According to MS0, NaGaSiO4 [#82] has a mean electron mass of 0.46 m_e.
According to rev-vdW-DF2, GaAlO3 (gallium aluminum oxide) [#160] (1 GPa) has a volume of 9.9 Å³/atom.
According to r²SCAN, CsRbSn2O3 (cesium rubidium tin oxide) [#166] has a lowest optical phonon at the zone centre (negative if imaginary) of 49.17 cm⁻¹, a mean electronic relative permittivity of 4.330 and a long-wavelength refractive index (mean over directions) of 2.081.
According to PBEsol, Na2PbGeSe4 [#8] ((010) in-plane biaxial strain of +2.25%, no out-of-plane cell relaxation) has an energy relative to the unstrained cell of 4.779 meV/atom and a mean in-plane stress, positive in tension of 1.166 GPa.
At the N12-SX level, beta-ZrSi shows a calculated band gap of 0.00 eV. In experiments on ZrSi (B27, Pnma), the band gap is 0 eV (metallic, no gap).
According to r²SCAN+D3(BJ)-ATM, CsIBr6 [R-3m] has an energy of formation of -0.76 eV/atom.
At the r²SCAN level, the Ir-Cu-Al compound IrCu4Al3 [#156] shows a phonon-limited resistivity at 300 K of 14.5 μΩ cm.
According to r²SCAN, ordered Mg0.5Cd0.25Zn0.25Se [#121] has a volume of 25.9 Å³/atom.
At the PBEsol level, Ta4Mo3 [P6/mmm] shows an energy of formation of 0.00 eV/atom.
At the r²SCAN level, CaCuO2 [P4/mmm] (+3% biaxial strain in the (100) plane, other dimensions held) shows a mean distance to the nearest neighbour of 2.081 Å, a shortest distance from Cu to its first shell of neighbours of 1.917 Å and a longest distance from Cu to its first shell of neighbours of 1.974 Å.
At the HSE06 level, the Hf-Nb-Bi compound Hf2NbBi [#123] shows a calculated band gap of 0.00 eV.
At the r²SCAN level, Cu5InGe (copper indium germanide) [#123] shows a volume of 14.2 Å³/atom.